r2SCAN+rVV10 run on Co1 Se2 Te1 [P2₁/m], at 300 K finished: v_median of heat carriers along the axis of smallest κ = 0.98 km/s, median lifetime of phonons carrying heat along the worst-conducting direction = 15 ps
DFT-r2SCAN run on Cu2ZnSnS4 [Pmn21] finished: energy difference ΔE (non-polar reference minus polar structure) = 177 meV/atom
r2SCAN+U run on F6 Mn2 Zn1 [P4₂/mnm] finished: V/N = 12.6 A^3/atom
DFT-r2SCAN run on MoSi2-type Ti₂Zn [I4/mmm] finished: F_vib including zero-point energy at 50 K = 34 meV/atom, F_vib including zero-point energy at 100 K = 32 meV/atom, F_vib including zero-point energy at 200 K = 15 meV/atom, F_vib including zero-point energy at 298 K = -11 meV/atom, F_vib including zero-point energy at 600 K = -136 meV/atom, F_vib including zero-point energy at 1000 K = -360 meV/atom
r2SCAN+rVV10 run on ordered Ba₀.₂₅Sr₀.₇₅S [Cmmm] finished: √⟨u_a²⟩ of Ba at 298 K = 0.091 Å, square root of the b-axis mean-square displacement of Ba at 298 K = 0.091 Å, rms displacement of Ba along c at 298 K = 0.090 Å, √⟨u_a²⟩ of Sr at 298 K = 0.093 Å, square root of the b-axis mean-square displacement of Sr at 298 K = 0.094 Å, rms displacement of Sr along c at 298 K = 0.093 Å
DFT-r2SCAN run on Al2 Ni1 Y1 [Cmcm] (remark: without LO-TO splitting) finished: maximum zone-center phonon frequency (no LO-TO splitting) = 368 cm-1
r2SCAN+rVV10 run on Rb2Pb3I8 [C2/m] finished: average frequency weighted by the Rb partial VDOS = 65 cm-1, average frequency weighted by the Pb partial VDOS = 59 cm-1, average frequency weighted by the I partial VDOS = 61 cm-1
DFT-r2SCAN run on Br2 Cu2 O6 Sr2 Te1 [P2₁/c] finished: F_vib including zero-point energy at 50 K = 53 meV/atom, F_vib including zero-point energy at 100 K = 50 meV/atom, F_vib including zero-point energy at 200 K = 35 meV/atom, F_vib including zero-point energy at 298 K = 12 meV/atom, F_vib including zero-point energy at 600 K = -98 meV/atom, F_vib including zero-point energy at 1000 K = -299 meV/atom
DFT-r2SCAN run on strontium pyrovanadate (Sr₂V₂O₇) [C2/m] finished: F_vib including zero-point energy at 50 K = 67 meV/atom, F_vib including zero-point energy at 100 K = 65 meV/atom, F_vib including zero-point energy at 200 K = 52 meV/atom, F_vib including zero-point energy at 298 K = 32 meV/atom, F_vib including zero-point energy at 600 K = -65 meV/atom, F_vib including zero-point energy at 1000 K = -248 meV/atom
HSE06 + SOC run on Au1 Ga5 Te8 [C2] finished: equilibrium electron-hole pair density of the undoped crystal at 300 K = 6e+14 per cm³, equilibrium electron-hole pair density of the undoped crystal at 600 K = 1.8e+17 per cm³, equilibrium electron-hole pair density of the undoped crystal at 900 K = 1.9e+18 per cm³
DFT-r2SCAN run on boron (B) [Pnnm] finished: conduction-band Fröhlich electron–phonon coupling constant = 0.147, electron polaron binding energy = 7.7 meV, e⁻ polaron eff. mass = 0.52 m0, Fröhlich α (holes) = 0.156, E_b (hole polaron) = 8.1 meV, h⁺ polaron eff. mass = 0.56 m0
DFT-r2SCAN run on ZrTiN2 [R-3m] finished: dω/dP of the highest-frequency phonon = 3.2 cm-1/GPa, Grueneisen coefficient of the highest-lying vibrational mode = 1.61, minimum mode Grüneisen parameter for frequencies at or above 50 cm-1 = 1.61, bulk modulus B = 269 GPa
r2SCAN+rVV10 run on buckhornite (Pb₂BiAuTe₂S₃) finished: ω_max = 279 cm-1, arithmetic mean of the phonon frequencies = 118 cm-1, Debye characteristic temperature from the first moment of the phonon spectrum = 226 K, widest gap in the phonon density of states = 20 cm-1, vibrational zero-point energy = 21.9 meV/atom, c_v at 298 K = 0.185 J/g·K
DFT-r2SCAN run on Cu2 S3 Si1 Te1 Zn1 [Cm] finished: ν of the strongest IR band = 443 cm-1, integrated IR intensity (strongest peak) = 563 km/mol, total integrated IR intensity = 2182 km/mol, ω_LO,max = 501 cm-1
DFT-r2SCAN run on Al2 Co1 Zr6 [P-62m] finished: percentage lattice strain Δa/a at 1% volume dilatation = 0.32, Δc/c_0 in percent at a ΔV/V_0 of 1% = 0.36
r2SCAN + SOC run on Ag2HgSiSe3S [Cm] (remark: The undoped crystal's own electrons and holes change the coefficient by 10 μV/K or more up to 10¹⁸ per cm³ at 600 K and up to 10¹⁹ at 900 K, and the second set's often at heavier doping and lower temperature too. Those values, of which some even have their sign reversed, hang on the gap, and on giving electrons and holes the same relaxation time. r2SCAN usually makes a gap too narrow. HSE06 gives these bands a gap of 1.21 eV) finished: relaxation-time-normalized electrical conductivity of the undoped crystal along its most conductive axis at 600 K = 0.013 ×10¹⁸ per Ω m s, relaxation-time-normalized electrical conductivity of the undoped crystal along its most conductive axis at 900 K = 0.20 ×10¹⁸ per Ω m s, undoped electrical conductivity over relaxation time along the second principal axis at 600 K = 0.0067 ×10¹⁸ per Ω m s, undoped electrical conductivity over relaxation time along the second principal axis at 900 K = 0.099 ×10¹⁸ per Ω m s, electrical conductivity divided by relaxation time (undoped, third-best conducting axis, 600 K) = 0.0056 ×10¹⁸ per Ω m s, electrical conductivity divided by relaxation time (undoped, third-best conducting axis, 900 K) = 0.089 ×10¹⁸ per Ω m s